Simulation summary

## (10-10) BaBe3O4 surface [P-62c]
DFT (r2SCAN) results
surface energy per unit area: 1.2 J/m^2

## CuSTl [P4/nmm]
hybrid DFT (HSE06) results
calculated smallest valence-to-conduction band separation at the same k-point: 1.39 eV

## O5PV [P-4], temperature: 300
Boltzmann equation in PET-MAD, on a structure that the potential relaxed and DFT didn't results
average lattice thermal conductivity at 300 K from the Boltzmann transport equation with a machine-learned potential: 3.82 W/mK
lattice thermal conductivity along the most conductive direction at 300 K from the Boltzmann transport equation with a machine-learned potential: 4.56 W/mK
smallest principal value of the MLIP-based BTE lattice thermal conductivity tensor at 300 K: 2.35 W/mK
κL,max/κL,min at 300 K (MLIP, BTE): 1.94
isotropic average of κl at 300 K in the absence of isotopic disorder (MLFF-based Boltzmann transport calculation): 3.82 W/mK
average phonon broadening relative to mode frequency at 300 K from the BTE with a machine-learning force field: 1.67 %

## PdBeSi [P4/nmm]
DFT (LDA) results
atomic volume: 12 Å³ per atom

## BiLaLiSn [P4/nmm]
r²SCAN+rVV10 results
bulk modulus B: 45 GPa

## Ag3S4Ta [Pmn2_1]
hybrid DFT (HSE06) results
calculated smallest valence-to-conduction band separation at the same k-point: 2.56 eV

## CaCuO2 [Cmcm]
r²SCAN+U results
shear modulus μ: 52 GPa
Young modulus: 135 GPa

## Tm2BeB3C2 [Pmc21]
r²SCAN, quasi-harmonic to first order results
r2SCAN-calculated average linear thermal expansivity at T = 300 K: 6.7 10⁻⁶/K
average linear thermal expansion coefficient from 300 to 1000 K calculated with r2SCAN: 8.5 10⁻⁶/K
average Grüneisen parameter at 300 K (r2SCAN): 1.31

## Cl6MgTi [P-31m]
r²SCAN+rVV10 results
ΔEf: -2.0 eV/atom

## Bi2SSe2 [R-3m]
DFT (r2SCAN) results
ΔEf: -0.4 eV/atom

## ReIrB2 [Imm2]
DFT (r2SCAN) results
ΔEf: -0.3 eV/atom

## CuNaO2 [Pmmn]
r²SCAN+U results
ΔEf: -1.1 eV/atom

## Mo3S16Te6W8 [P321]
r²SCAN with independent particles and HSE06's gap results
variation of the optical absorption onset with polarisation: 0.86 eV
IPA optical dielectric constant: 12.58
theoretical maximum solar cell efficiency for a film 500 nm thick: 28.1 %
optical absorption coefficient α at 589 nm: 8.55 per μm

## IrO6RhW [P321]
r²SCAN+U results
D_calc: 9.92 g/cm^3
energy relative to the most stable decomposition products: 74 meV per atom

## (310) Hf3N4Nb surface [Pm-3m]
DFT (r2SCAN) results
surface energy per unit area: 2.0 J/m^2

## cubic Laves phase Os2Th
DFT (r2SCAN) results
bulk modulus B: 224 GPa